We ran r2SCAN on In₁₀SnS₁₄ in #6 and found that its ion-clamped dielectric constant is 7.69, its lowest optical phonon frequency is 15 cm⁻¹, its max. Gamma-point phonon frequency (incl. LO/TO splitting) is 333 cm⁻¹, its highest principal index of refraction is 2.79 and its average transverse effective charge of indium is 3.26 e.
We ran HSE06 on zircon-type terbium chromate(V) and found that its ion-clamped dielectric constant is 4.02, its lowest zone-centre optical mode frequency is 101 cm⁻¹, its max. Gamma-point phonon frequency (incl. LO/TO splitting) is 962 cm⁻¹, its static birefringence Δn(0) is 1.21 and its wavenumber of the lowest infrared-active vibration is 112 cm⁻¹.
We ran PBE0 on behierite (tantalum orthoborate) and found that its ion-clamped dielectric constant is 4.41, its lowest zone-centre optical mode frequency is 169 cm⁻¹ and its max. Gamma-point phonon frequency (incl. LO/TO splitting) is 1197 cm⁻¹.
We ran r2SCANh on dicalcium stannate in #55 and found that its ion-clamped dielectric constant is 3.51, its lowest zone-centre optical mode frequency is 109 cm⁻¹ and its max. Gamma-point phonon frequency (incl. LO/TO splitting) is 669 cm⁻¹.
When Pb₄Hf₃TiO₁₂ in #6 is calculated with HSE06, the ion-clamped dielectric constant is 5.18, the lowest zone-centre optical mode frequency is 31 cm⁻¹ and the max. Gamma-point phonon frequency (incl. LO/TO splitting) is 794 cm⁻¹.
When thortveitite-type indium pyrosilicate is calculated with PBE0, the ion-clamped dielectric constant is 3.10, the lowest zone-centre optical mode frequency is 110 cm⁻¹ and the max. Gamma-point phonon frequency (incl. LO/TO splitting) is 1220 cm⁻¹.
When Ho₃O₄I in #63 is calculated with r2SCAN, the ion-clamped dielectric constant is 4.20, the lowest zone-centre optical mode frequency is 53 cm⁻¹ and the max. Gamma-point phonon frequency (incl. LO/TO splitting) is 594 cm⁻¹.
When Nd₃AlO₆ in #36 is calculated with r2SCAN, the ion-clamped dielectric constant is 3.86, the lowest zone-centre optical mode frequency is 72 cm⁻¹, the max. Gamma-point phonon frequency (incl. LO/TO splitting) is 769 cm⁻¹ and the average polar-mode frequency ⟨ω⟩ is 220 cm⁻¹.
We ran HSE06 on NbO(PO4) in P4/nmm and found that its ion-clamped dielectric constant is 3.48, its lowest zone-centre optical mode frequency is 52 cm⁻¹ and its max. Gamma-point phonon frequency (incl. LO/TO splitting) is 1252 cm⁻¹.
When Ba3Ga4O9 in P-1 is calculated with r2SCAN0, the ion-clamped dielectric constant is 2.98, the lowest zone-centre optical mode frequency is 47 cm⁻¹ and the max. Gamma-point phonon frequency (incl. LO/TO splitting) is 796 cm⁻¹.
We ran r2SCAN0 on Cs2Hf2O5 in C2/m and found that its ion-clamped dielectric constant is 2.99, its lowest zone-centre optical mode frequency is 39 cm⁻¹ and its max. Gamma-point phonon frequency (incl. LO/TO splitting) is 840 cm⁻¹.
We ran r2SCAN on strontium orthoplumbate in #55 and found that its ion-clamped dielectric constant is 4.25, its lowest zone-centre optical mode frequency is 69 cm⁻¹, its max. Gamma-point phonon frequency (incl. LO/TO splitting) is 557 cm⁻¹, its wavenumber of the lowest infrared-active vibration is 83 cm⁻¹ and its static birefringence Δn(0) is 0.737.
When Ba₂Ta₂O₇ in #63 is calculated with r2SCAN, the ion-clamped dielectric constant is 4.32, the lowest zone-centre optical mode frequency is 20 cm⁻¹, the max. Gamma-point phonon frequency (incl. LO/TO splitting) is 869 cm⁻¹ and the average polar-mode frequency ⟨ω⟩ is 24 cm⁻¹.
We ran r2SCANh on barium metaniobate in #51 and found that its ion-clamped dielectric constant is 4.93, its lowest zone-centre optical mode frequency is -216 cm⁻¹ and its max. Gamma-point phonon frequency (incl. LO/TO splitting) is 911 cm⁻¹.
We ran HSE06 on rhombohedral tetraaluminium tricarbide and found that its ion-clamped dielectric constant is 7.03, its lowest zone-centre optical mode frequency is 178 cm⁻¹ and its max. Gamma-point phonon frequency (incl. LO/TO splitting) is 891 cm⁻¹.
We ran HSEsol on RbAgNb₄P₂S₂₀ in #1 and found that its ion-clamped dielectric constant is 5.12, its lowest zone-centre optical mode frequency is 25 cm⁻¹ and its max. Gamma-point phonon frequency (incl. LO/TO splitting) is 641 cm⁻¹.